We ran r²SCAN+rVV10 on fluorite-type PrH2 (111) deposited on cubic MgAu (111) and found that its work of separation per unit area is 1.58 J m⁻², its shortest nearest-neighbour distance across the interface is 2.14 Å and its V_CPD is -1.55 eV.
When tetragonal CdZnTe2 (100) [zincblende (110)] deposited on tetragonal CuInS2 (110) is calculated with r²SCAN+rVV10, the work of separation per unit area is 0.435 J m⁻², the shortest nearest-neighbour distance across the interface is 2.59 Å and the potential step due to the interface dipole is -0.456 eV.
We ran r²SCAN+rVV10 on tetragonal Cu2ZnSiTe4 (001) deposited on hexagonal MoTe2 (0001) and found that its work of separation per unit area is 0.345 J m⁻², its shortest nearest-neighbour distance across the interface is 2.60 Å and its potential step due to the interface dipole is 0.507 eV.
When cubic AlSb (111)B deposited on hexagonal MoS2 (0001) is calculated with r²SCAN+rVV10, the work of separation per unit area is 0.442 J m⁻², the shortest nearest-neighbour distance across the interface is 2.37 Å and the potential step due to the interface dipole is -0.0258 eV.